amorphous SiO2 surface with 4.1 OH groups per nm², band of the O-H stretch of OH bonded to Si (one mode per cell) at the reacting site after the step O-H* + SiH3(NiPr2) → O-SiH3* + HNiPr2, 1.5 nm² surface cell; rev-vdW-DF2 (remark: not checked against measurements; one small patch, and a learned potential made the glass; the product may have lower forms); infrared intensity per cell for polarization perpendicular to the surface: 4.9 km/mol